{"formula": "Li2BeGeSe4", "sg": "No. 82", "xc": "PET-OMAD-S (machine-learned potential)", "lowest q = 0 optical phonon frequency ν_opt (minus sign if imaginary) [cm⁻¹]": 68.58}
{"formula": "VPd7", "sg": "No. 139", "case": "under uniaxial strain of +2% in the [110] direction, other dimensions fixed", "xc": "PET-OMAD-S (machine-learned potential)", "lowest q = 0 optical phonon frequency ν_opt (minus sign if imaginary) [cm⁻¹]": 102.4}
{"formula": "W2Mo3N5", "sg": "No. 187", "xc": "PET-MAD-S 1.6 (machine-learned potential)", "lowest q = 0 optical phonon frequency ν_opt (minus sign if imaginary) [cm⁻¹]": 44.22}
{"formula": "B2 NiAl", "case": "uniaxially strained by -1% along [110]", "xc": "DFT (PBEsol)", "lowest q = 0 optical phonon frequency ν_opt (minus sign if imaginary) [cm⁻¹]": 299.0}
{"formula": "Ruddlesden-Popper Ba2SnO4", "sg": "No. 139", "xc": "PBEsol0", "lowest q = 0 optical phonon frequency ν_opt (minus sign if imaginary) [cm⁻¹]": 92.22}
{"formula": "Pt2Ge2TeS", "sg": "No. 4", "case": "under an applied pressure of 5 GPa", "xc": "PET-OMAD-S (machine-learned potential)", "lowest q = 0 optical phonon frequency ν_opt (minus sign if imaginary) [cm⁻¹]": 85.36}
{"formula": "TiMnGa", "sg": "No. 107", "xc": "r2SCAN meta-GGA", "lowest q = 0 optical phonon frequency ν_opt (minus sign if imaginary) [cm⁻¹]": 199.8}
{"formula": "Ta3Rh5", "sg": "No. 65", "case": "biaxially strained by -1.6% in the (001) plane", "xc": "DFT (PBEsol)", "lowest q = 0 optical phonon frequency ν_opt (minus sign if imaginary) [cm⁻¹]": 95.08}
{"formula": "CsVS2", "sg": "No. 15", "case": "uniaxially strained by -1% along [010]", "xc": "DFT (PBEsol)", "lowest q = 0 optical phonon frequency ν_opt (minus sign if imaginary) [cm⁻¹]": 45.37}
{"formula": "RbPCl3F", "sg": "No. 1", "case": "with the lattice vectors of RbAsCl3F", "xc": "HSE06 hybrid DFT", "lowest q = 0 optical phonon frequency ν_opt (minus sign if imaginary) [cm⁻¹]": 35.71}
{"formula": "TaAlW2", "sg": "No. 225", "xc": "PET-OMAD-S (machine-learned potential)", "lowest q = 0 optical phonon frequency ν_opt (minus sign if imaginary) [cm⁻¹]": 63.39}
{"formula": "CrAsSiO", "sg": "P4/nmm", "xc": "r2SCAN meta-GGA", "lowest q = 0 optical phonon frequency ν_opt (minus sign if imaginary) [cm⁻¹]": 30.82}
{"formula": "Pd7Cd", "sg": "Fm-3m", "case": "-2.4% uniaxial strain along [110]", "xc": "GFN1-xTB (tight binding)", "lowest q = 0 optical phonon frequency ν_opt (minus sign if imaginary) [cm⁻¹]": 65.05}
{"formula": "H4SnNI3", "sg": "No. 146", "case": "with the lattice vectors of H4SnNBr3", "xc": "MACE-MPA-0 (machine-learned potential)", "lowest q = 0 optical phonon frequency ν_opt (minus sign if imaginary) [cm⁻¹]": 16.08}
{"formula": "Ca3Sn2PbTe6", "sg": "C2/m", "xc": "PET-OMAD-S (machine-learned potential)", "lowest q = 0 optical phonon frequency ν_opt (minus sign if imaginary) [cm⁻¹]": 19.91}
{"formula": "Pb5S4Te", "sg": "R-3m", "xc": "PET-OMat-S (machine-learned potential)", "lowest q = 0 optical phonon frequency ν_opt (minus sign if imaginary) [cm⁻¹]": 19.29}